First-principles data

Q: What does DFT (PBEsol) give for MoPdTe4 (space group P21/c, no. 14)?
A: The density of states N(E) averaged over approximately EF ± 0.4 eV is 0.608 states/eV per atom, the shear modulus (VRH average) is 49.98 GPa, the polycrystalline Young's modulus (Hill) is 127.9 GPa, the νH is 0.280, the longitudinal wave velocity of the polycrystalline aggregate is 4.416 km s⁻¹ and the transverse acoustic velocity vT in polycrystalline form is 2.442 km s⁻¹.

Task: estimate the vdW-DF3-opt2 result for In6O3N2 (space group C2/m, no. 12).
Answer: density of states N(E) averaged over approximately EF ± 0.4 eV 0.260 states/eV per atom

Task: estimate the TPSS result for Ti5Pb3 (space group P63/mcm).
Answer: density of states N(E) averaged over approximately EF ± 0.4 eV 1.028 states/eV per atom

Task: estimate the DFT (r2SCAN) result for Ni12SnSi3 (space group P4/mmm, no. 123).
Answer: density of states N(E) averaged over approximately EF ± 0.4 eV 0.615 states/eV per atom

Q: What does DFT (PBEsol) give for Cu12InSn2 (space group I4/m, no. 87)?
A: The density of states N(E) averaged over approximately EF ± 0.4 eV is 0.264 states/eV per atom.

Q: What does DFT (PBEsol) give for Pb2CdSnTe4 (space group Cmme, no. 67) (remark: doubtful: it relaxed to a cell whose proportions differ from the given one's by over 8%)?
A: The density of states N(E) averaged over approximately EF ± 0.4 eV is 0.134 states/eV per atom and the energy relative to the I4/mmm ordering is -10.03 meV/atom.

Task: estimate the hybrid DFT (HSE06) result for ZrCo2Al (space group Pm-3m, no. 221).
Answer: density of states N(E) averaged over approximately EF ± 0.4 eV 0.387 states/eV per atom, spin polarization near the Fermi level 5.82 % and maximum local spin moment 1.331 Bohr magnetons

Q: What does PBEsol+SOC give for Mg2In3MnS8 (space group R-3m, no. 166) (under an applied pressure of 1.5 GPa)?
A: The density of states N(E) averaged over approximately EF ± 0.4 eV is 0.152 states/eV per atom, the maximum local spin moment is 3.714 Bohr magnetons and the largest single-atom μ_orb (magnitude) is 0.000 Bohr magnetons.